Sc4PdGa3 in P4/mmm, #123 by r2SCAN -> lattice parameter along the a axis 3.337 Å, unit cell dimension c 13.26 Å, ρ_calc 5.569 g/cm3, average nearest-neighbor distance ⟨dNN⟩ 2.879 Å, minimum interatomic distance 2.854 Å
Ti3AuAl2 in Cmmm, #65 by PET-MAD-S 1.6 (machine-learned potential) -> lowest optical-branch frequency at the BZ center (negative for an imaginary mode) 130.3 1/cm
Au2Ga2Sb(0001) slab in P6_3/mmc, #194, 6.4 Å thick film by HSE06 -> calculated bandgap energy 0.00 eV
orthorhombic LuFeO3 in Pnma, (100) surface, 5.5 Å film by HSE06 -> VBM depth below vacuum 5.88 eV
PtPd5As in P4/mmm, #123, Al_As, 1 out of 4 by r²SCAN+SOC -> electronic density of states near the Fermi level (within about 0.4 eV) 0.725 states/eV per atom
BaCu2In(10-10) slab in P6_3/mmc, #194, 7.8 Å thick film by PBEsol -> γ_surf 0.97 J m-2
ScTiO in P4/nmm, neutral Sc vacancy, 24-atom cell by v2-sregTM -> electronic density of states near the Fermi level (within about 0.4 eV) 0.680 states/eV per atom
EuPtGe3 in I4mm, (100) surface, 6.7 Å film by HSE06 -> calculated bandgap energy 0.00 eV
ZnInGa(001) slab in C2/m, #12, 6.0 Å thick film by HSE06 (remark: doubtful: it includes the strain energy of another functional's geometry) -> γ_surf 0.69 J m-2
Rh2AgZn3 in Cmmm by PET-MAD-S 1.6 (machine-learned potential) -> ΔHf -0.39 eV atom⁻¹
Pt3Zn2(0001) slab in R-3m, #166, 10.6 Å thick film by MACE-MPA-0 (machine-learned potential) -> γ_surf 0.97 J m-2
La4PdAg3(110) slab in P4/mmm, #123, 5.3 Å thick film by r2SCAN -> average nearest-neighbor distance ⟨dNN⟩ 2.979 Å, extent of the slab's atomic coordinates along the surface normal 2.946 Å, minimum interatomic distance 2.841 Å